Q: What does r²SCAN+D3(BJ) give for a Ti-for-Zr substitution (Ti_Zr) in S4SnZr (space group #164) (1 out of 4)?
A: The lattice parameter a is 3.637 Å, the lattice constant c is 11.73 Å, the ⟨dNN⟩ (dopant site, 6-fold coordination) is 2.460 Å and the relative change in volume per atom is -1.885 %.

Task: estimate the PBEsol result for zinc metasilicate (space group #44).
Answer: lattice parameter a 2.751 Å, lattice constant b 10.86 Å and lattice constant c 5.868 Å

Q: What does PBEsol give for Ga substituting for Ge in GeSi7 (space group Pmm2) (1 in 4)?
A: The lattice parameter a is 3.859 Å, the lattice constant b is 7.720 Å, the lattice constant c is 5.465 Å, the ⟨dNN⟩ (dopant site, 4-fold coordination) is 2.381 Å and the relative change in volume per atom is 0.043 %.

Q: What does r2SCAN give for an Au-for-Pt substitution (Au_Pt) (next to 4 Bi, 3 Lu and 1 Sc) in Bi2LuPt2Sc (space group #160) (1 out of 8)?
A: The lattice parameter a is 4.654 Å, the lattice constant c is 22.83 Å, the ⟨dNN⟩ (dopant site, 8-fold coordination) is 2.904 Å and the relative change in volume per atom is 1.319 %.